DFT results

Calculations on TaAl3 (I4/mmm) (D0₂₂, equal triaxial tensile loading) with DFT-r2SCAN yield a distance between the Ta-Al neighbours that the load stretches most (at 0% mean linear strain) of 2.861 Å, a distance between the Ta-Al neighbours that the load stretches most (at 0.8% mean linear strain) of 2.884 Å, a distance between the Ta-Al neighbours that the load stretches most (at 2% mean linear strain) of 2.919 Å, a distance between the Ta-Al neighbours that the load stretches most (at 4% mean linear strain) of 2.977 Å, a distance between the Ta-Al neighbours that the load stretches most (at 6% mean linear strain) of 3.035 Å and a distance between the Ta-Al neighbours that the load stretches most (at 8% mean linear strain) of 3.093 Å.